First-principles data

According to r2SCAN-D4//ωB97X-D3(BJ), the gas-phase dissociative electron attachment e⁻ + PH2(SMe) → PH(SMe) + H⁻ (remark: not checked against measurements) has a 0 K thermochemical threshold energy of 2.29 eV.
At the r²SCAN level, C(O)–N(O) in HfZrO4 [Pc, #7] (ordered alloy, ground-state structure in each charge state) (remark: its two charges lie on unlike sites or axes; not checked against measurements) shows a (+1/+3) CTL above the VBM of 2.11 eV, a pressure coefficient of the energy separation from the VBM up to the (+3/+1) level of -7 meV/GPa and a pressure coefficient of EC − ε(+3/+1) of 20 meV/GPa.
According to r²SCAN, an O atom (bonded to 2 In and 2 Zn; to 3 In and 1 Zn without the defect; 2.64 Å from the defect) at an O vacancy holding one H (charge +1; as H on metal; the missing O was bonded to 3 In and 1 Zn; nearest metals Zn at 1.7 Å, In at 2.2 Å, In at 2.5 Å, In at 2.6 Å and In at 3.4 Å) in amorphous In-Ga-Zn oxide (In:Ga:Zn = 3:1:2) (remark: such values missed their lab check; a learned potential made the glass; includes a lasting rearrangement of the glass) has a ¹⁷O QCC (C_Q) of 3.13 MHz and a ηQ of 0.41.
According to scalar-relativistic r2SCAN, the isolated neutral Sc–Xe diatomic system (putative electronic ground state) has an energy spacing of the two most stable electronic configurations identified at an interatomic distance of 2.2 Å of 0.01 eV, an energy spacing of the two most stable electronic configurations identified at an interatomic distance of 2.4 Å of 0.05 eV, an energy spacing of the two most stable electronic configurations identified at an interatomic distance of 2.6 Å of 0.07 eV, an energy spacing of the two most stable electronic configurations identified at an interatomic distance of 2.8 Å of 0.08 eV, an energy spacing of the two most stable electronic configurations identified at an interatomic distance of 3 Å of 0.09 eV and an energy spacing of the two most stable electronic configurations identified at an interatomic distance of 3.25 Å of 0.09 eV.
At the r2SCAN+rVV10 level, the reaction RuCp2 → C10H9Ru* + H* (dissociative adsorption) on Pt(111), with a quarter layer of O in fcc hollows (2×2) (cell cross-section 1.07 nm² parallel to the surface) (remark: this method missed its lab check on barriers; a higher saddle may lie on the way; its electronic state is in doubt; the saddle covers only a later part of the step) shows an activation barrier from the start of the path of 0.01 eV, an apparent activation energy (TS relative to the separated reactants) of -1.10 eV, a backward reaction barrier of 0.13 eV and a ΔE‡_overall, largest rise from any state to a subsequent one of 0.01 eV.
According to scalar-relativistic PBE0, the isolated neutral V–Cs diatomic system (zero of energy at infinitely separated atoms, lowest electronic state obtained) (remark: not checked against measurements) has an E_int at R = 2.2 Å of 1.349 eV, an E_int at R = 2.4 Å of 0.503 eV, an E_int at R = 2.6 Å of -0.015 eV and an E_int at R = 2.8 Å of -0.361 eV.
According to harmonic transition-state theory on rev-vdW-DF2, CH3CHCH* dissociation to CH3CCH* + H* on the IrAl(110) surface exposing both Al and Ir (remark: this method missed its lab check on barriers) has a log10(kf/s⁻¹) at 200 °C of 9.0, a log10(kf/s⁻¹) at 300 °C of 9.8, a log10(kf/s⁻¹) at 400 °C of 10.3 and a log10 kb (s⁻¹ per site, unit coverages) at 300 °C of 3.0.
According to r2SCAN+rVV10, a substrate-free ultrathin film of anatase-type TiO2 (parent space group I41/amd, (001) orientation, 6 cation layers) (bare slab subjected to a biaxial strain of +2%) (remark: the same calculation in HSE06 missed its lab check; the k-mesh can miss a band edge) has a bulk-referenced ionization potential (average of the two surfaces) of 7.07 eV.